Simulation summary

RPBE//r2SCAN+rVV10 predicts that the etch step (*Ge)3GeCl + Cl(g) → (*Ge)2GeCl2 + *Ge• (Cl• breaking the Ge-Ge back bond) on Ge(111) covered by 1 ML Cl (one per top Ge atom) (1.25 nm^2 surface supercell) (remark: r2SCAN+rVV10 missed its lab check on barriers; a barrierless path may exist; a lower path may exist; its electronic state is in doubt; semilocal DFT tends to lower or remove radicals' barriers; the saddle may be that of another motion) has a ΔE‡ relative to the adsorbed state of 0.56 eV.
r2SCAN+rVV10 gives the band of the bend of CH bonded to two C and Pt (mixed with the C-C stretch of CH bonded to two C and Pt; the highest in wavenumber of 4 such; one mode per cell) at the reacting site after the step Pt(MeCp)Me3 → Pt(MeCp)Me2* + Me* on bare iridium (111) substrate (supercell cross-section 1.0 nm²) (remark: not checked against measurements; other bonds also changed, which the equation doesn't show; the product may have lower forms) an IR intensity per cell with the field normal to the surface of 0.3 km/mol.
ωB97X-D3(BJ) predicts that the reactant complex of the gas-phase ligand exchange Ti(CH3)Cl3 + AlH(CH3)2 → TiH(CH3)Cl2 + Al(CH3)2Cl (singlet) has an entropy minus the summed entropies of the isolated reactants, all at 1 bar and 298 K of -178.3 J/(mol K), a Ti–Al bond length (additional bond between the reactants) of 2.81 Å, a Mayer bond order for the additional inter-reactant Ti-Al bond of 0.29, a C–Al bond length (additional bond between the reactants) of 2.18 Å, a Mayer bond order for the additional inter-reactant C-Al bond of 0.45 and a H–Al bond length (additional bond between the reactants) of 2.00 Å.
r²SCAN gives Ti_Ru in a-Ru50Ti50 (average over sites) (remark: a learned potential made the glass) an atoms-in-molecules (AIM) charge on Ti of 0.87 e, a volume enclosed by the zero-flux surfaces around Ti of 12.1 Å^3, a m_Ti of 0 μB and a shortest interatomic distance from Ti of 2.45 Å.
r²SCAN predicts that a nearest-neighbor Be_Ga–As_N pair in wurtzite GaN (ground-state configuration in each charge state) (remark: not checked against measurements) has a ΔV_rel (q = +1, E_F = E_V) of 8.5 Å^3, a V_rel (q = +1, E_F = CBM) of 14.2 Å^3, a biaxial strain coefficient of the formation energy ((001) plane, tensile strain positive) in charge state +1, Fermi energy at the valence-band maximum of -106 meV/%, a strain derivative of the defect formation energy for uniaxial stress along [100] (tensile strain positive), charge state +1, E_F at the VBM, minimum over defect orientations of -118 meV/% and a max ∂E_form/∂ε for [100] uniaxial stress, tension positive, maximum taken over orientations, charge state q = +1, ε_F = VBM of 80 meV/%.
r2SCAN-D4/SMD//B3LYP-D4 predicts that the aqueous cleavage of the Ge-Ge bond of Ge(OGeH3)3-GeH3 (a cluster model of germanium under its native oxide) by F⁻ (3 further explicit waters, etchant at 1 mol/L, associative path) (remark: this method missed its lab check) has a complexation free energy at 25 °C (reactant complex minus separated reactants) of 27.9 kJ/mol, a ΔG‡(TS1) vs. separated reactants (Ge–F formation, 25 °C) of 41.2 kJ/mol, a Gibbs free energy at 25 °C of adduct intermediate Int1 referenced to the infinitely separated reactants of 28.5 kJ/mol, a Gibbs energy of the 2nd intermediate with respect to the infinitely separated reactants at 25 °C (bond ruptured, new group attached to the centre) of 126.0 kJ/mol, a G(Int3) − G(separated reactants) at 25 °C (Int3: bond cleaved, new group on the centre) of 100.1 kJ/mol and a Gibbs free energy of the fourth transition state (H transfer) relative to the separated reactants at 25 °C of 98.2 kJ/mol.
r2SCAN on HSE06 geometries gives a nearest-neighbor Si_Al–Ca_Al pair in α-Al2O3 in R-3c (charge +2, spin 1, about C1 symmetry, nucleus: O with 3 Al at 1.86 to 1.94 Å, 1 O at 2.13 Å and 1 Ca at 2.14 Å, 5.82 Å from the atom with the most spin) a ¹⁷O quadrupole coupling constant of -6.00 MHz and a Voronoi spin population of the atom of 0.406 electrons.
HSE06 ΔSCF on r2SCAN geometries predicts that an In atom (with a share of the trapped electrons; neighbours O at 2.18, 2.23, 2.25, 2.26 and 2.34 Å; nearest metal In at 2.78 Å; 1.97 Å from the defect) at an O vacancy with one H 2.3 Å away (charge -1; as H on metal; the missing O was bonded to 3 In; the metals nearest to the vacant site are In at 1.3 Å, In at 2.0 Å, In at 2.5 Å, In at 3.7 Å and In at 3.8 Å) in amorphous In-Ga mixed oxide with a molar In-to-Ga ratio of 3:1 (remark: not checked against measurements; a learned potential made the glass; the structure isn't a minimum in HSE06; it may ionize in a larger cell; metals trap two of the electrons, and in HSE06 such forms are almost never as stable as charge +1; without the cell's charged background, about 0.2 eV higher per unit of positive charge) has an In 3d XPS binding energy shift vs. the mean over In atoms in the defect-free film of -0.38 eV.
TASK on r2SCAN geometries gives GaAlAs2:Si (P-4m2, 12.5% of Ga sites, [Si] = 1.4×10²¹ cm⁻³) (ordered alloy, neutral dopants in a periodic supercell, undoped r2SCAN lattice parameters, without SOC) (remark: not checked against measurements) an electron Fermi energy (E_F − E_c) from the unperturbed host band structure at the same carrier concentration of 0.586 eV and a rigid-band density of states at the Fermi level of the undoped host at the same electron concentration of 6.9e+21 per eV per cm³.
HSE predicts that a nearest-neighbor Vac_O–Nb_Zr pair in monoclinic ZrO2 in P21/c (charge -1, spin 1, on the O site with 4 Zr at a mean 2.21 Å, about C1 symmetry, nucleus: Zr with 6 O at 2.01 to 2.32 Å, 3.3 Å from the atom with the most spin) (remark: hardly checked against measurements for such a metal; the isotropic part lacks core polarization) has a ⁹¹Zr anisotropic hyperfine coupling constant b (A∥ = a + 2b) of 1.19 MHz.
r²SCAN predicts that C trapped at a vacancy of Zr in ZrSi2 in Cmcm (C next to 3 Si and 1 Zr) has a partial charge on carbon from Bader analysis of -2.49 e and a carbon atomic volume V from Bader partitioning of 15.7 Å^3.
GGA-PBEsol predicts that a single Os adatom on Au(100) (remark: the same calculation in r2SCAN+rVV10 missed its lab check on metal adatoms; the adatom is metastable, as it's lower once it enters or rearranges the surface) has an adsorption energy referenced to the isolated gas-phase atom (negative if bound) of -5.111 eV.